Computed values

formula  system  theory  remark  E(anion//anion) − E(anion//neutral) [eV]
gaseous ZrCp(OH)  name: (cyclopentadienyl)(hydroxo)zirconium  ωB97M-V//ωB97X-D3(BJ)  a ground state's spin is unsure  -0.04
gaseous CF3O  name: trifluoromethoxy radical  ωB97M-V//ωB97X-D3(BJ)  -  -0.94
gaseous RuO2I  name: iododioxoruthenium  ωB97M-V//ωB97X-D3(BJ)  -  -0.24
gaseous FeH(CO)3  name: tricarbonylhydridoiron  ωB97M-V//ωB97X-D3(BJ)  a ground state's spin is unsure  -0.47
gaseous Ru(NH2)  name: amidoruthenium  ωB97M-V//ωB97X-D3(BJ)  a ground state's spin is unsure; spin-contaminated  -0.04
gaseous MnMe(CO)2  name: dicarbonyl(methyl)manganese  ωB97M-V//ωB97X-D3(BJ)  spin-contaminated  -0.37
gaseous CoF2(NH2)  name: amidodifluorocobalt  ωB97M-V//ωB97X-D3(BJ)  a structure keeps a stray imaginary mode  -0.38
gaseous Nb(SH)4  name: tetrakis(sulfanyl)niobium  ωB97M-V//ωB97X-D3(BJ)  a ground state's spin is unsure; spin-contaminated  -0.32
gaseous Mo(NtBu)Me2  name: (tert-butylimido)dimethylmolybdenum  ωB97M-V//ωB97X-D3(BJ)  a ground state's spin is unsure  -0.04
gaseous AlMe(hfac)  name: (hexafluoroacetylacetonato)(methyl)aluminium  ωB97M-V//ωB97X-D3(BJ)  a ground state's spin is unsure  -0.47
gaseous RuF3(OH)  name: trifluoro(hydroxo)ruthenium  ωB97M-V//ωB97X-D3(BJ)  a ground state's spin is unsure  -0.32
gaseous Mo(EtCp)(NO)  name: (ethylcyclopentadienyl)(nitrosyl)molybdenum  ωB97M-V//ωB97X-D3(BJ)  a ground state's spin is unsure  -0.22
gaseous CuMe2  name: dimethylcopper  ωB97M-V//ωB97X-D3(BJ)  -  -0.91
gaseous MoH(CO)  name: carbonylhydridomolybdenum  ωB97M-V//ωB97X-D3(BJ)  a ground state's spin is unsure  -0.22
gaseous Mo(NMe2)3  name: tris(dimethylamido)molybdenum  ωB97M-V//ωB97X-D3(BJ)  -  -0.07
gaseous CrBr4  name: chromium tetrabromide  ωB97M-V//ωB97X-D3(BJ)  -  -0.63